Computed values

Calculations on the elementary step CH₃NH₂* → CH₃* + NH₂* on Si-terminated IrSi(011) (b < a < c setting) with optB88-vdW//rev-vdW-DF2 (remark: not checked against measurements) yield a reaction energy E_rxn, non-interacting separate adsorbates of -0.70 eV.
Calculations on the reaction O-H* + RuCpEt(CO)2 → O-Ru(C5H5)(CO)2* + C2H6 (RuCpEt(CO)2 = dicarbonyl(cyclopentadienyl)(ethyl)ruthenium) at a full inhibitor layer of (dimethylamino)trimethylsilane (bound by SiMe3(NMe2) + H* → SiC3H9* + C2H7N; 2.8 per nm²), less one molecule per cell, on amorphous SiO₂ film surface with an areal OH density of 4.1/nm² (1.45 nm² cell) with rev-vdW-DF2//r²SCAN+rVV10 (remark: not checked against measurements; one patch of a glass that a learned potential made; the slab has a lower form) yield a ΔEr for forming the adsorbed products from the non-interacting reactants of -0.03 eV and a ΔE, separated reactants → separated products of -0.23 eV.
Calculations on the reaction MoO2Cl2 → MoOCl2* + O* at a full inhibitor layer of methanethiol (bound by MeSH → CH3S* + ½ H2; 7.8 per nm²), less one molecule per cell, on bare Mo(110) (1.54 nm² cell) with r²SCAN+rVV10 (remark: not checked against measurements; the inhibitors move aside, over an unknown barrier) yield a ΔEr for forming the adsorbed products from the non-interacting reactants of -2.95 eV.
With r²SCAN+rVV10, we obtain for the reaction RuO4 → RuO3* + O* at a full inhibitor layer of HCOOH (bound by HCOOH → CHO2* + ½ H2; 7.6 per nm²), less one molecule per cell, on clean (0001) surface of ruthenium (1.57 nm² cell) (remark: not checked against measurements; the inhibitors move aside, over an unknown barrier) a ΔEr for forming the adsorbed products from the non-interacting reactants of -2.34 eV.
With rev-vdW-DF2, we obtain for SiI₃CH₃_ad → SiI₂CH₃_ad + I_ad on PtSi (011) (Si-terminated, axes b < a < c) (remark: not checked against measurements) a reaction energy E_rxn, non-interacting separate adsorbates of -1.60 eV.
Calculations on the reaction Al(N(CH3)2)3* + ScBr3* → Al(N(CH3)2)3Br* + ScBr2* on Al/Sc-terminated Al3Sc(111) with optB88-vdW//rev-vdW-DF2 (remark: this method puts whole depositions too far uphill) yield a reaction energy E_rxn, non-interacting separate adsorbates of 0.76 eV.
With r²SCAN+rVV10//rev-vdW-DF2, we obtain for the dissociation of adsorbed SiH₂F into adsorbed SiHF and H on the Si/Ti-terminated Ti₅Si₃(0001) surface (remark: not checked against measurements; run without spin, with rev-vdW-DF2's change with spin added; the program warned about an electronic state) a reaction energy E_rxn, non-interacting separate adsorbates of -0.68 eV.
With r²SCAN+rVV10//rev-vdW-DF2, we obtain for the reaction AlH(CH3)2* + RhCl(PF3)2* → AlH(CH3)2Cl* + Rh(PF3)2* on Al/Rh-terminated RhAl(110) (remark: this method puts whole depositions too far uphill; a bond is so stretched that an adsorbate may be little more than its pieces) a reaction energy E_rxn, non-interacting separate adsorbates of -0.99 eV.
Calculations on the ligand transfer O* + CCl4 → O-CCl3* + Cl*, which hands Cl to a top Mg atom (originally bonded to 5 O) on clean MgO(100) (1.41 nm² cell) with RPBE//r²SCAN+rVV10 (remark: not checked against measurements; the ligand ends on another atom) yield a ΔE from the separated reactants to the product of -0.36 eV.
Calculations on the etch step *ReBr + *Br → ReBr2(g) (the Re is an adatom, and takes Br from the terrace) on Re(0001) with 3.8×10¹⁴ cm⁻² Br adsorbed on the terrace (1.05 nm² cell) with rev-vdW-DF2//r²SCAN+rVV10 (remark: not checked against measurements; the open-shell product is less sure) yield a reaction energy including product desorption of 6.36 eV, a product desorption energy of 6.00 eV and an energy cost of releasing the gaseous product from its lowest adsorbed form found of 6.45 eV.
Calculations on the H-transfer step from adsorbed (CH₃)₃CNH₂ to the W(110) surface, (CH₃)₃CNH₂* → CH₃C(CH₂)(CH₃)NH₂* + H* with RPBE//rev-vdW-DF2 (remark: not checked against measurements) yield a reaction energy E_rxn, non-interacting separate adsorbates of -0.38 eV.
Calculations on the reaction SiO* → O* + Si* on Ru/Si-terminated CsCl-type RuSi(110) with rev-vdW-DF2 (remark: not checked against measurements; a pose that displaces a surface atom is lower) yield a reaction energy E_rxn, non-interacting separate adsorbates of 0.36 eV.
With RPBE//rev-vdW-DF2, we obtain for the reaction Al(EtCp)Cl* → Al(EtCp)* + Cl* on Al-terminated RuAl(100) (remark: this method puts whole depositions too far uphill) a reaction energy E_rxn, non-interacting separate adsorbates of 0.10 eV.
Calculations on the reaction (Cp)* → cyclo[CCHCHCHCH]* + H* on Rh(111) precovered with 9.9 O per nm² (1.01 nm² cell) with optB88-vdW//rev-vdW-DF2 (remark: not checked against measurements; the layer rearranges into a higher form than its reference, and a lower one may exist; the search may have missed a lower arrangement of the layer) yield a reaction energy E_rxn, non-interacting separate adsorbates of 1.26 eV.
With r²SCAN+rVV10, we obtain for the reaction Si-N + HF → Si-F + H-N of one molecule with one Si-N bond in amorphous hydrogenated silicon-rich nitride (SiN:H) with 13 atomic percent hydrogen (simulation cell Si₅₂N₅₆H₁₆) (mean over 3 typical bonds) (remark: this method missed its lab check on reaction energies; the glass is a bond-switching model; many such bonds gave no path; at some sites the attacked bond doesn't fully break) a net reaction energy E_rxn (reference: molecule in vacuum and empty glass matrix, negative values favorable) of 0.54 eV.
With RPBE//r²SCAN+rVV10, we obtain for the reaction BCl3(g) → BCl2* + Cl* (dissociative adsorption) at neighbouring atoms of two dimers in one row (bare Si and bare Si) on otherwise H-saturated Si(001)(2×1) (2.36 nm² cell) (remark: not checked against measurements) a ΔE_rxn from the separated reactants to the product of -1.86 eV.
With rev-vdW-DF2//r²SCAN+rVV10, we obtain for the reaction O-H* + O-SiH(NMe2)2* → (O)2SiH(NMe2)* + HNMe2 (later ligand exchange; following O-H* + SiH(NMe2)3 → O-SiH(NMe2)2* + HNMe2; the grafted Si is bonded to one O of the surface) on OH-covered a-InGaZnO₄ with 6.9 OH nm⁻² (1.16 nm² cell) (remark: not checked against measurements; may be largely strain; one patch of a glass that a learned potential made) a ΔE_rxn (separated products) of 1.11 eV, an energy change of reaction up to the adsorbed products of 0.55 eV and a desorption energy of the gaseous product of 0.57 eV.
Calculations on the reaction cyclo[CH₂CH₂CH₂CH₂CH₂CH]* → cyclo[CH₂CH₂CH₂CH₂CHCH]* + H* on Al-terminated Al₃Ti(110) with rev-vdW-DF2 (remark: not checked against measurements) yield a reaction energy E_rxn, non-interacting separate adsorbates of 0.39 eV.
Calculations on the reaction AlH(CH3O)* → Al(CH3O)* + H* on Al-terminated Al3Ta(110) with optB88-vdW//rev-vdW-DF2 (remark: this method puts whole depositions too far uphill) yield a reaction energy E_rxn, non-interacting separate adsorbates of 0.84 eV.
Calculations on the reaction MoOCl4 → MoOCl3* + Cl* (dissociative adsorption) on clean iridium (111) surface (1.02 nm² cell) with r²SCAN+rVV10 (remark: not checked against measurements) yield a ΔE_rxn from the separated reactants to the product of -3.83 eV.
With HSE06-D3(BJ)//r²SCAN+rVV10, we obtain for the reaction [C4H11O3Si]* + Mo(CO)6 → [C4H11O3Si]Mo(CO)5* + CO at a full inhibitor layer of butyltrihydroxysilane (bound by Si(nBu)(OH)3 + NH2* → SiC4H11O3* + NH3; 3.4 per nm²), less one molecule per cell, on a-Si₃N₄ slab terminated by NH₂ (4.3 nm⁻²) and NH (4.3 nm⁻²) (1.16 nm² cell) (remark: not checked against measurements; its edge-sharing tetrahedra may be unusually reactive; one patch of a glass that a learned potential made; the reference layer relaxed to a lower form; the separated products may be too high; the slab has a lower form) a ΔE, separated reactants → separated products of 0.31 eV.
Calculations on the reaction TiCpCl3* + H* → TiCl3* + CpH* on Si-terminated C54-TiSi2(111) with RPBE//rev-vdW-DF2 (remark: this method puts whole depositions too far uphill) yield a reaction energy E_rxn, non-interacting separate adsorbates of 0.57 eV.
With optB88-vdW//rev-vdW-DF2, we obtain for the reaction W(C6H6)2* → W(C6H6)* + C6H6* on Si-terminated tetragonal WSi2(112) (remark: this method puts whole depositions too far uphill) a reaction energy E_rxn, non-interacting separate adsorbates of -3.41 eV.
Calculations on the Cl-transfer step from adsorbed BHCl₂ to the Cu(111) surface, BHCl₂* → BHCl* + Cl* with r²SCAN+rVV10//rev-vdW-DF2 (remark: not checked against measurements) yield a reaction energy E_rxn, non-interacting separate adsorbates of -0.22 eV.